Calculated properties

When interstitial Ru in amorphous La2O3 (total charge +4, EF halfway between the band edges, sample mean over cells with the metal at each cell's lowest-energy site) is calculated with PBEsol on r2SCAN geometries (remark: not checked against measurements; a learned potential made the glass; the glass settled further in some cells; this method may prefer other sites), the solution energy (against bulk Ru) is 2.41 eV.

We ran RPBE on rescaled r2SCAN geometries on the F–vacancy complex in Zr (P6_3/mmc) (F coordinated by 5 Zr, vacancy formation energy included, F referenced to gas-phase F2) (remark: not checked against measurements) and found that its solution energy (without zero-point energy) is -1.86 eV and its solution energy (with zero-point energy from r2SCAN) is -1.83 eV.

We ran RPBE on r2SCAN geometries on Nb on Ti's site in Ti2N (P42/mnm) (rich limits set by the pure elements or spontaneous vacancies, ignoring other compounds) (remark: not checked against measurements) and found that its solution energy (Ti-rich, Nb from bulk Nb) is 0.62 eV and its solution energy (N-rich, Nb from bulk Nb) is -1.15 eV.

When interstitial K in amorphous Ta4N (inserted into the largest voids, then relaxed, average over sites) is calculated with RPBE on r2SCAN geometries (remark: not checked against measurements; a learned potential made the glass), the solution energy (against bulk K) is 4.84 eV.

We ran optB86b-vdW on r2SCAN geometries on Mn on Si's site in MoSi2 (I4/mmm) (remark: not checked against measurements; may not be converged with the cell's size) and found that its solution energy (against bulk Mn and bulk Si) is 1.72 eV.

When interstitial La in amorphous HfSiO4 (total charge +3, EF halfway between the band edges, sample mean over cells with the metal at each cell's lowest-energy site) is calculated with DD-PBE0 on r2SCAN geometries (remark: not checked against measurements; a learned potential made the glass; the glass settled further in some cells), the solution energy (against a free La atom) is -9.83 eV.

When Pd on Zr's site in ZrN (Fm-3m) (rich limits set by the pure elements or spontaneous vacancies, ignoring other compounds) is calculated with PBEsol on r2SCAN geometries (remark: not checked against measurements), the solution energy (Zr-rich, Pd from bulk Pd) is 4.33 eV and the solution energy (N-rich, Pd from bulk Pd) is 1.36 eV.

We ran optB86b-vdW on r2SCAN geometries on K on Mo's site in Mo2C (Pbcn) (remark: not checked against measurements) and found that its solution energy (against bulk K and bulk Mo) is 5.67 eV.